Calculated properties

SnGe4Te4Se (R3m) | r²SCAN+rVV10 and r²SCAN | strongest infrared line 93 cm-1 | strongest infrared line's intensity 6263 km/mol | total infrared intensity 7479 km/mol | highest polar longitudinal frequency 184 cm-1
monoclinic BF$_{5}$Sn (Cc) | r²SCAN+rVV10 and r²SCAN | strongest infrared line 1145 cm-1 | strongest infrared line's intensity 604 km/mol | total infrared intensity 3287 km/mol | highest polar longitudinal frequency 1213 cm-1
orthorhombic LaO$_{12}$Y$_{7}$ (I2$_{1}$2$_{1}$2$_{1}$) | r2SCAN | strongest infrared line 350 cm-1 | strongest infrared line's intensity 2551 km/mol | total infrared intensity 17037 km/mol | highest polar longitudinal frequency 612 cm-1
monoclinic InNbO$_{6}$Sr$_{2}$ (P2$_{1}$/c) | r2SCAN | strongest infrared line 566 cm-1 | strongest infrared line's intensity 1380 km/mol | total infrared intensity 11205 km/mol | highest polar longitudinal frequency 731 cm-1
monoclinic CuInMo$_{2}$O$_{8}$ (C2/c) | r2SCAN | strongest infrared line 732 cm-1 | strongest infrared line's intensity 3299 km/mol | total infrared intensity 14408 km/mol | highest polar longitudinal frequency 826 cm-1
monoclinic Ba$_{3}$Cl$_{4}$Li$_{2}$O$_{7}$V$_{2}$ (C2/m) | r2SCAN | strongest infrared line 789 cm-1 | strongest infrared line's intensity 2007 km/mol | total infrared intensity 9386 km/mol | highest polar longitudinal frequency 972 cm-1
SrBi6V4O20 (P-1) | r2SCAN | strongest infrared line 770 cm-1 | strongest infrared line's intensity 5302 km/mol | total infrared intensity 35555 km/mol | highest polar longitudinal frequency 918 cm-1
MnSnTeO6 (P321) | r²SCAN+U and HSE06 | strongest infrared line 462 cm-1 | strongest infrared line's intensity 993 km/mol | total infrared intensity 6014 km/mol | highest polar longitudinal frequency 763 cm-1